First-principles data

At the LC-ωPBE-D3(BJ)/SMD//B3LYP-D4 level, water attack facilitated by H₂SO₄(aq) on the SiN_x model cluster Si(NH₂)₂F-NHSiH₃ with rupture of the Si–N bond (3 further explicit waters, etchant at 1 mol/L, its parts already together, associative path) (remark: this method missed its lab check) shows a Gibbs energy of the seventh intermediate relative to the separated reactants (adduct, 25 °C) of -103.3 kJ/mol, a Gibbs energy of the eighth intermediate relative to the separated reactants (adduct, 25 °C) of -110.7 kJ/mol, a Gibbs energy of the ninth transition state relative to the separated reactants (Si-N breaks, 25 °C) of -85.0 kJ/mol and a Gibbs energy of the product complex relative to the separated reactants (25 °C) of -128.8 kJ/mol. At the r2SCAN-D4/SMD//B3LYP-D4 level, the aqueous cleavage of the Si-N bond of Si(NH2)2F-NHSiH3 (a cluster model of silicon nitride) by F⁻ (6 further explicit waters, etchant at 1 mol/L, associative path) (remark: this method missed its lab check) shows a Gibbs energy of the seventh intermediate relative to the separated reactants (adduct, 25 °C) of 11.1 kJ/mol, a Gibbs energy of the eighth transition state relative to the separated reactants (H transfer, 25 °C) of 11.0 kJ/mol, a Gibbs energy of the eighth intermediate relative to the separated reactants (adduct, 25 °C) of 17.0 kJ/mol and a Gibbs energy of the product complex relative to the separated reactants (25 °C) of -28.5 kJ/mol. At the LC-ωPBE-D3(BJ)/SMD//B3LYP-D4 level, water attack facilitated by H₃PO₄(aq) on the SiN_x model cluster Si(NH₂)₃-NHSi(OH)₃ with rupture of the Si–N bond (3 further explicit waters, etchant at 1 mol/L, associative path) (remark: this method missed its lab check) shows a Gibbs energy of the seventh intermediate relative to the separated reactants (adduct, 25 °C) of -78.1 kJ/mol, a Gibbs energy of the eighth transition state relative to the separated reactants (H transfer, 25 °C) of -59.2 kJ/mol, a Gibbs energy of the eighth intermediate relative to the separated reactants (adduct, 25 °C) of -59.5 kJ/mol, a Gibbs energy of the ninth transition state relative to the separated reactants (H transfer, 25 °C) of -45.7 kJ/mol, a Gibbs energy of the ninth intermediate relative to the separated reactants (adduct, 25 °C) of -49.2 kJ/mol and a Gibbs energy of the tenth transition state relative to the separated reactants (Si-N breaks, 25 °C) of -24.1 kJ/mol.